Within transition-state theory on HSE06-D3(BJ)//r2SCAN+rVV10, MoCl5 adsorbed on chlorinated (-111) face of monoclinic-phase HfO2 with 2.3 singly coordinated and 6.9 bridging Cl ligands per nm² (in-plane cell area 1.31 nm², pressure of the gas 10 Pa) (remark: not checked against measurements; includes the strain of a crowded layer) is found to have a log10 θeq of the intact molecule at 250 °C, neglecting reactions of -6.2.

Within r2SCAN on HSE06 geometries, a vacancy of In next to a vacancy of P in zinc-blende InP (F-43m) (charge +1, spin 1/2, about Cs symmetry, nucleus: In with 4 P at 2.56 Å, 4.8 Å from the atom with the most spin) is found to have a net spin within the atom's Voronoi cell of -0.002 electrons.

Within BEEF-vdW on rescaled rev-vdW-DF2 geometries, subsurface F_i beneath Al/Sc-terminated Al3Sc(111) (least strongly bound atom of the F adlayer (4.6 nm⁻², 4 per cell), lowest-energy site at a depth of up to 2.15 Å, other adatoms remaining on the surface) (remark: the same calculation in rev-vdW-DF2 missed its lab check on pure metals; metastable, as a structure with another adatom moved lies lower) is found to have an energy with respect to surface-adsorbed F of 1.40 eV.

Within r2SCAN+rVV10, the reaction C2H5S* → C2H5* + S* at a full inhibitor layer of ethanethiol (bound by EtSH → C2H5S* + ½ H2; 5.9 per nm²) on bare Mo(110) surface (1.54 nm² supercell) (remark: this method missed its lab check on layers' densities and losses; the products may lie far above their lowest places) is found to have a reaction energy before product desorption of 0.12 eV.

Within transition-state theory on rev-vdW-DF2//r2SCAN+rVV10, the reaction SnCl4 → SnCl3* + Cl* on buckled-dimer p(2×2) phase of the clean (100) face of germanium (in-plane cell area 1.28 nm², pressure of the gas 10 Pa) (remark: this method missed its lab check on sticking probabilities; a lower path may exist; an upper limit; no saddle was found; with estimated vibrations) is found to have a base-10 logarithm of the per-site net rate in s⁻¹ at 150 °C, assuming no competing reactions of 4.2, a base-10 logarithm of the per-site net rate in s⁻¹ at 250 °C, assuming no competing reactions of 4.2, a base-10 logarithm of the per-site net rate in s⁻¹ at 350 °C, assuming no competing reactions of 4.1 and a base-10 logarithm of the per-site net rate in s⁻¹ at 450 °C, assuming no competing reactions of 4.0.

Within transition-state theory on RPBE//r2SCAN+rVV10, the reaction SiCl2(g) + H* → SiHCl2* (insertion in a surface bond) at a surface Si atom that is rebonded to a step on Si(001)-(2×1):H with rebonded SB steps (4.73 nm² surface cell) (remark: not checked against measurements) is found to have a log rate (base 10, s⁻¹ per free site) with the gas at 1 Torr as the initial state, at 400 °C of -3.1, a log rate (base 10, s⁻¹ per free site) with the gas at 1 Torr as the initial state, at 600 °C of -2.0, a log rate (base 10, s⁻¹ per free site) with the gas at 1 Torr as the initial state, at 800 °C of -1.3 and a log rate (base 10, s⁻¹ per free site) with the gas at 1 Torr as the initial state, at 1000 °C of -0.8.

the fifth intermediate in the aqueous cleavage of the Si-O bond of SiF3-OAs(OH)2 (a cluster model of arsenic-doped oxide) by HF2⁻ (3 further explicit waters, etchant at 1 mol/L, associative path; at this point: adduct) was studied in B3LYP-D4/C-PCM, where its internuclear distance of the scissile Si–O bond to the leaving group equals 1.891 Å.

the aqueous cleavage of the Si-N bond of Si(CH3)(NH2)2-NHSiH3 (a cluster model of SiCN) by F⁻ (3 further explicit waters, etchant at 1 mol/L, associative path) was studied in ωB97M-V/SMD//B3LYP-D4 (remark: this method missed its lab check; in ωB97M-V/SMD it lies below a neighboring minimum, so is no barrier from that side), where its ΔG(TS3, Si–N cleavage) vs. separated reactants at 25 °C equals 73.5 kJ mol⁻¹.

Within optB88-vdW//rev-vdW-DF2, the reaction Al(CH3)* → Al* + CH3* on Al-terminated Al3Ta(110) (remark: this method puts whole depositions too far uphill) is found to have a surface reaction energy ΔE, each adsorbate in its own cell of -0.09 eV.

Within HSE06 hybrid DFT, Cd on In's site in free-standing monolayer InSe is found to have a ground-state charge for electron chemical potential at midgap of -1 e, a maximum stable defect charge q_max of 1 e and a lowest accessible stable charge state q of -1 e.

substitutional N at the Ti site 4.7 Å below the Si-terminated C54-TiSi2(111) surface (axis convention a < b < c, N relaxes away from the substitutional site) was studied in RPBE on rescaled rev-vdW-DF2 geometries (remark: the same calculation in rev-vdW-DF2 missed its lab check on pure metals; the clean surface is partly reconstructed), where its N-on-Ti defect formation energy E_f (chemical potentials: gas-phase NH3 − 3/2 H2 for N, elemental solid for Ti) equals 4.64 eV.

Within r2SCAN+rVV10, a C atom (bonded to 3 F and C) of gaseous trifluoroacetylacetone (enol) (Htfac) (isolated-molecule calculation) is found to have an internuclear distance of the carbon-fluorine bond of 1.34 Å and an internuclear distance of the carbon-carbon bond of 1.54 Å.

the reaction cyclo[CH(SiCl2)CHCHCHCH]* → (Cp)* + SiCl2* on Si-terminated NiSi2(111) was studied in r2SCAN+rVV10//rev-vdW-DF2 (remark: the same calculation in rev-vdW-DF2 missed its lab check; a much lower path may exist), where its energy barrier for the surface reaction from the adsorbed initial state equals 1.71 eV.

an isolated pair of neutral Cl and Fe atoms (lowest electronic state found, relative to the separate atoms) was studied in scalar-relativistic r2SCAN (remark: not checked against measurements), where its interatomic potential energy U(r) at r = 1.1 Å equals 38.03 eV, its interatomic potential energy U(r) at r = 1.2 Å equals 23.22 eV, its interatomic potential energy U(r) at r = 1.3 Å equals 13.47 eV, its interatomic potential energy U(r) at r = 1.4 Å equals 6.958 eV, its interatomic potential energy U(r) at r = 1.5 Å equals 2.642 eV and its interatomic potential energy U(r) at r = 1.6 Å equals -0.155 eV.

Within r2SCAN+rVV10//rev-vdW-DF2, the reaction Ni(iPr-amd)2* → Ni(CH3CH(CH3)NC(CH3)NC(CH3)CH3)(iPr-amd)* + H* on Al/Ni-terminated NiAl(110) precovered with 12.2 Al per nm² (1.64 nm² cell, iPr-amd: N,N'-diisopropylacetamidinate) (remark: the same calculation in rev-vdW-DF2 missed its lab check on clean surfaces' barriers; the surface itself rearranges; the clean surface was searched harder than the layer) is found to have a transition-state destabilisation relative to the clean surface, both energies referenced to the gas (positive = less stable) of -1.16 eV.

the Y-on-Hf substitutional defect at a head-to-tail 90° domain wall parallel to (011) in polar o-phase (Pca21) HfO2 (twin wall (a,b,c) → (a,c,b), defect of charge -1 at fractional coordinates (0.5, 0.5, 0) of the nonpolar parent phase, one per 74 Å² of wall, no oxygen leaves its cation tetrahedron as the wall moves) was studied in HSE06 on r2SCAN+rVV10 geometries (remark: not checked against measurements), where its domain-wall motion barrier without the defect, for the same wall area equals 0.060 eV.

Within LAK on r2SCAN geometries, an In atom (bonded to 5 O at 2.03 to 2.51 Å) in amorphous oxide with a metal composition of In:Ga:Zn = 5:1:3 (quenched structure 3, no defects) (remark: such values missed their lab check, which had only other elements; a learned potential made the glass) is found to have a ¹¹⁵In quadrupolar coupling constant C_Q of -332 MHz.

the gas-phase dissociative ionization e⁻ + GeH2(OMe)2 → GeH2(OMe) + OCH3⁺ (rearranged) + 2 e⁻ was studied in ωB97M-V//ωB97X-D3(BJ) (remark: not checked against measurements), where its thermodynamic threshold energy at 0 K equals 10.99 eV.

ZnO (wurtzite) ((0001) film, +1% biaxial strain, single-domain) was studied in GGA-PBEsol (remark: not checked against measurements), where its piezoelectric tensor element e33 equals 1.37 C/m², its piezoelectric tensor element e31 equals -0.56 C/m², its piezoelectric tensor element e15 equals -0.46 C/m² and its e31,f piezoelectric coefficient of a substrate-clamped film equals -1.29 C/m².

the Si adatom on Si-terminated C40 TaSi2(10-10) (top atoms shifted to the lowest form found in the cut's own cell) was studied in r2SCAN meta-GGA (remark: not checked against measurements; its lowest form is Si vacancy plus 2 × Si adatom; this form of the face wouldn't be stable in equilibrium), where its effective energy of formation at 300 °C with respect to the bulk stoichiometric crystal equals -0.27 eV.

An O atom (bonded to 3 Ga; 3.11 Å from the defect) at an O vacancy holding two H (charge +2; as one H on metal and a hydroxyl; the missing O was bonded to 1 In and 2 Ga; nearest metals In at 2.0 Å, Ga at 2.2 Å, Ga at 2.2 Å, Ga at 3.2 Å and In at 3.3 Å) in amorphous In-Ga oxide (In:Ga = 1:1) was studied in HSE06 on r2SCAN geometries (remark: such values missed their lab check; a learned potential made the glass; the structure isn't a minimum in HSE06), where its electric quadrupole coupling constant C_Q of the O-17 nucleus equals 4.46 MHz.

[Cu(H2O)4]⁺(aq) + I⁻(aq) ⇌ [CuI(H2O)3](aq) + H2O was studied in DLPNO-CCSD(T)/CBS//B3LYP-D4 plus ωB97M-V/SMD solvation with no outer waters (remark: the same calculation in ωB97M-V/SMD missed its lab check; the method's mean absolute error on like measurements is 9.5 log units), where its decadic logarithm of the complexation constant at 25 °C equals 10.1.

The reaction Si-N + HF → Si-F + H-N of one molecule with one Si-N bond in hydrogenated amorphous silicon carbonitride (SiCN:H) with 39% H (modelled as Si36N22C28H54) (at one 1.76 Å bond picked for a low transition state, with the attacked Si bonded to 1 H, 1 N and 2 C, and the leaving N to 3 Si at angles of 106° and 117° to the bond) was studied in r2SCAN+rVV10 (remark: this method missed its lab check on reaction energies; the glass is a bond-switching model), where its energy of reaction from the separated gas molecule and glass, negative when energetically favored equals -1.30 eV.

Within r2SCAN+rVV10, yttrium-doped wurtzite Al0.67Sc0.33N (16.7% of cation sites) ((0001) monodomain film, in-plane biaxial strain +3%, a single quasi-random Al24Sc16Y8N48 configuration) is found to have a clamped-ion piezoelectric coefficient e33 of -0.22 C/m², an e33, ionic part of 4.17 C/m² and a C33 at fixed internal atomic coordinates of 312 GPa.

An O vacancy (charge -2; 3.1 Å into the amorphous SiO2 from the interface; nearest its centre are Si at 1.6 Å, Si at 1.8 Å and O at 2.2 Å) in a stack of amorphous HfO2 on amorphous SiO2 was studied in PBEsol on HSE06 geometries (remark: atoms' shifts narrowly missed their lab check; one small model of the interface), where its defect-induced initial-state O 1s core-level shift for one atom 3.5 Å from the defect center equals -0.53 eV, its defect-induced initial-state Si 2p core-level shift for one atom 3.6 Å from the defect center equals -0.85 eV, its initial-state O 1s core-level shift (CLS) in binding energy due to the defect for a single atom at 3.6 Å from its centre (lower in value of 2 inequivalent sites there) equals -0.92 eV, its defect-induced ΔEB(O 1s) (initial state, one atom 3.6 Å from the defect center, higher of 2 distinct values there) equals -0.73 eV and its defect-induced initial-state O 1s core-level shift for one atom 3.7 Å from the defect center equals -0.53 eV.

An O atom (bonded to 2 Ga and 1 Zn; 1.96 Å from the defect) at interstitial H (charge -1; as a hydroxyl; nearest metals Ga at 2.5 Å, Ga at 2.7 Å, In at 2.7 Å, Ga at 3.3 Å and Zn at 3.3 Å) in low-density non-crystalline InGaZnO4 (mass density 5.24 g/cm³) was studied in r2SCAN meta-GGA (remark: not checked against measurements; a learned potential made the glass; metals trap two of the electrons, and in HSE06 such forms are almost never as stable as charge +1; includes a lasting rearrangement of the glass; without the cell's charged background, about 0.2 eV higher per unit of positive charge; with the core hole its sign may differ), where its O 1s XPS binding energy shift (initial-state approximation) referenced to the mean of all O sites in the defect-free film equals -0.11 eV and its initial-state chemical shift of the O 1s XPS binding energy from the same atom's defect-free value equals 0.18 eV.

Within r2SCAN+rVV10//rev-vdW-DF2, an adlayer of CN on Co(0001) (0.85 nm² cell) (remark: not checked against measurements; its magnetic state may differ from rev-vdW-DF2's) is found to have a ΔEf per adsorbate at θ = 3.5 nm⁻² (ref. CH4(g), NH3(g), H2(g)) of 2.15 eV, a ΔEf per adsorbate at θ = 4.7 nm⁻² (ref. CH4(g), NH3(g), H2(g)) of 2.21 eV, a ΔEf per adsorbate at θ = 8.2 nm⁻² (ref. CH4(g), NH3(g), H2(g)) of 2.61 eV and a ΔEf per adsorbate at θ = 9.4 nm⁻² (ref. CH4(g), NH3(g), H2(g)) of 2.82 eV.

the reaction GaCl2Br(g) → GaCl2(g) + Br(g) was studied in CCSD(T)//ωB97X-D3(BJ) (remark: not checked against measurements), where its bond dissociation energy at 0 K equals 3.58 eV.

Within transition-state theory on ωB97M-V//PBE0-D3(BJ), the gas-phase reaction TaO(OiPr)3 → Ta(O)H(OiPr)2 + Me2CO (remark: not checked against measurements; the saddle lies below the separated products) is found to have a log10 of the first-order rate coefficient at the high-pressure limit, in s⁻¹, at 200 °C of -6.2, a log10 of the first-order rate coefficient at the high-pressure limit, in s⁻¹, at 300 °C of -2.6 and a log10 of the first-order rate coefficient at the high-pressure limit, in s⁻¹, at 400 °C of -0.1.

Hf replacing Si (Hf_Si) in β-silicon carbide (charge state q = 0) was studied in PBEsol (partly with r2SCAN force constants) + T-matrix and Boltzmann transport (remark: the same calculation in r2SCAN missed its lab check; from a small supercell, whose images affect the defect strongly), where its lattice thermal conductivity at room temperature for a defect concentration of 1 × 10¹⁷ cm⁻³ equals 477 W/m-K, its κL at room temperature with 1 × 10¹⁸ defects/cm³ equals 444 W/m-K, its lattice thermal conductivity at room temperature for a defect concentration of 1 × 10¹⁹ cm⁻³ equals 340 W/m-K and its κph (T = 300 K, N_def = 1 × 10²⁰ cm⁻³) equals 157 W/m-K.

the gas-phase dissociative ionization e⁻ + TiCl(OMe)2 → TiCl(OMe) + OCH3⁺ (rearranged) + 2 e⁻ was studied in CCSD(T)//ωB97X-D3(BJ) (remark: not checked against measurements), where its thermodynamic threshold energy at 0 K equals 11.97 eV.

the aqueous cleavage of the Si-N bond of Si(NH2)3-N(SiH3)2 (a cluster model of silicon nitride) by H2PO4⁻ (3 further explicit waters, etchant at 1 mol/L, associative path) was studied in ωB97M-V/C-PCM//B3LYP-D4 (remark: this method missed its lab check; the change with temperature is unreliable; probably overstates the barrier, as another protonated group would leave first; ωB97M-V's Si-N barriers are far below those from measured etch rates), where its log₁₀(k_TST/s⁻¹) per bond (80 °C, [etchant] = 1 M) equals 3.6 and its log₁₀(k_TST/s⁻¹) per bond (160 °C, [etchant] = 1 M) equals 3.4.